Calculated properties

| Formula | Space group | System | Theory | Result |
|---|---|---|---|---|
| 15R-silicon carbide | R3m | +0.8% isotropic strain within the (11-20) plane | PBEsol | energy relative to the unstrained cell 2.244 meV/atom; mean in-plane stress, positive in tension 4.304 GPa |
| AsCu2PPt2S4 | Cm | P = 12 GPa | r2SCAN | lowest optical phonon at the zone centre (negative if imaginary) 83.78 cm⁻¹ |
| AlMg2Pd2 | C2/m | - | OFR2 | density of states within about 0.4 eV of the Fermi level 0.354 states/eV per atom |
| AlH5Tl2 | P4/mmm | - | HSE06 | calculated smallest direct gap 1.893 eV; hole mass (harmonic mean over directions) 0.378 m_e; shear modulus (Hill average) 11.83 GPa; Young's modulus (Hill average) 30.46 GPa; elastic constant C11 46.52 GPa; elastic constant C12 0.59 GPa |